Calculated properties

Within r2SCAN meta-GGA, GaIn₃Sc₁₂ (P4/mmm) is found to have a shear modulus of 43.7 GPa, a Young's modulus (Y) of 107 GPa, a Poisson's ratio σ of 0.23, a mass density of 4.37 g/cm3, a B of 66.1 GPa and a universal elastic anisotropy (A_U) of 0.15.

Within r2SCAN meta-GGA, H₄MgSr (Cmc2₁) is found to have a shear modulus of 28.9 GPa, a Young's modulus (Y) of 70.0 GPa, a Poisson's ratio σ of 0.21, a mass density of 2.59 g/cm3, a B of 39.1 GPa and a universal elastic anisotropy (A_U) of 0.80.

Within r2SCAN+rVV10, AuCuSb₂Sr₂ (P6̄m2) is found to have a shear modulus of 35.4 GPa, a Young's modulus (Y) of 87.7 GPa, a Poisson's ratio σ of 0.24, a mass density of 7.01 g/cm3, a B of 52.0 GPa and a universal elastic anisotropy (A_U) of 0.42.

Ni₁₅O₂₈ (P1) was studied in r2SCAN+U, where its shear modulus equals 47.8 GPa, its Young's modulus (Y) equals 117 GPa, its Poisson's ratio σ equals 0.22, its mass density equals 4.90 g/cm3, its B equals 34.0 GPa and its universal elastic anisotropy (A_U) equals 12.